Formula & Space group & Case & Method & Remark & Result & experiment \\
\hline
U2O4BrCl & - & sheet & HSE06 hybrid DFT & doubtful: it includes the strain energy of another functional's geometry & mixing energy relative to isostructural UO2Br and UO2Cl sheets -0.295 meV/atom & - \\
BaSr3Cu4O6 (barium strontium copper oxide) & P1 & - & MACE-MPA-0+D3(BJ) (machine-learned potential) & - & isotropic aggregate VS 2.048 km s⁻¹; θD^el 256.8 K & - \\
MgHgZnSe3 (magnesium mercury zinc selenide) & P3m1 & Tl on the Hg site, 1 out of 4 & HSE06 hybrid DFT & - & calculated electronic gap between occupied and empty levels 0.000 eV & - \\
PbSe2 & I4/mcm & V substituting for Pb, 25% V & DFT (PBEsol) & doubtful: the moment doesn't fit the electron count, so bands are partly filled on this k-mesh & net spin magnetisation per cell 1.459 Bohr magnetons; maximum local spin moment 1.520 Bohr magnetons & - \\
MgHg2ZnS4 (magnesium mercury zinc sulfide) & P3m1 & - & r2SCAN meta-GGA & - & E_f -0.75 eV/atom & - \\
Ta2WSe4Te2 & P3m1 & - & r2SCAN meta-GGA & doubtful: the cell's symmetry or starting geometry may have kept it from a lower structure & N(E) within ~0.4 eV of EF 0.539 states/eV per atom & - \\
MnNi4Si2Ge4 & I-42m & - & HSE06 hybrid DFT & - & N(E) within ~0.4 eV of EF 0.279 states/eV per atom; degree of spin polarisation around EF -13.34 %; maximum local spin moment 4.417 Bohr magnetons & - \\
Ag3TeS3 & P2_1/m & - & r2SCAN+SOC & - & N(E) within ~0.4 eV of EF 0.207 states/eV per atom & - \\
Sr5SnSe6 (strontium tin selenide) & C2/m & (010) face, d_slab = 19.6 Å & DFT-LDA & - & CBM depth below vacuum 1.45 eV & - \\
SnGe5 (tin germanide) & P1 & - & HSE06 hybrid DFT & - & calculated electronic gap between occupied and empty levels 0.187 eV & - \\
Y3Sb2Se & P-3m1 & (11-20) face, d_slab = 6.4 Å & HISS+SOC & - & vacuum work function 3.49 eV & - \\
PbSn2Se2Te & P3m1 & Ga substituting for Sn (next to 3 Se and 3 Te), 1 in 8 & r2SCAN+rVV10 & - & calculated electronic gap between occupied and empty levels 0.000 eV & - \\
Y4ZnGa3 & Imm2 & - & HSE06 hybrid DFT & doubtful: it includes the strain energy of another functional's geometry & E_f -0.66 eV/atom & - \\
fluorite-type radium fluoride & - & - & HSE06 hybrid DFT & - & E_f -3.92 eV/atom & - \\
Ga2TeS & - & neutral vacant Ga site (next to 1 Ga and 3 S) in a sheet, 48 atoms per supercell, pure elements as reference & PET-MAD-S 1.6 (machine-learned potential) & - & defect formation energy 2.05 eV & - \\
IrInO4 (iridium indium oxide) & P2_1/c & Cl on the O site (next to 2 In and 1 Ir), 1 out of 16 & MS-PBEl & - & N(E) within ~0.4 eV of EF 0.455 states/eV per atom & - \\
BaLaPd2As2 (barium lanthanum palladium arsenide) & P-3m1 & neutral interstitial O, 24 atoms per supercell & BLYP & - & N(E) within ~0.4 eV of EF 0.322 states/eV per atom & - \\
ZnTe & F-43m & Ti substituting for Zn, 1 in 16 & DFT (PBEsol) & - & net spin magnetisation per cell 2 Bohr magnetons; maximum local spin moment 1.488 Bohr magnetons & - \\
Au6Sn2Bi & C2/c & (001) surface, 14.0 Å film & r2SCAN meta-GGA & - & surface energy γ 0.41 J/m² & - \\
β-Ga2Se3 & Cc & - & DFT (PBEsol) & - & calculated maximum bandgap in the neighbourhood of the Fermi energy 1.079 eV; calculated electronic gap between occupied and empty levels 1.079 eV & band gap = 1.98 eV (β, 300 K, indirect, optical absorption) \\
MoVSe2Te2 & Pm & sheet, layer number N = 1 & rVV10 & - & N(E) within ~0.2 eV of EF 0.603 states/eV per atom; degree of spin polarisation around EF -24.33 %; maximum local spin moment 0.712 Bohr magnetons & - \\
LaYTe2O2 & Aea2 & - & r2SCAN meta-GGA & - & E_f -2.56 eV/atom & - \\
Hf-Fe-Ga compound Hf5Fe4Ga & P4/mmm & (110) face, d_slab = 8.8 Å & HSE06 hybrid DFT & - & net magnetization 0.40 Bohr magnetons per atom & - \\
Cr-Au compound CrAu2 & I4/mmm & - & PBEsol+DMFT & - & long-time d-shell moment in the paramagnet (maximum over sites) 4.363 Bohr magnetons; maximum short-time (τ = 0) d-shell moment 4.444 Bohr magnetons & - \\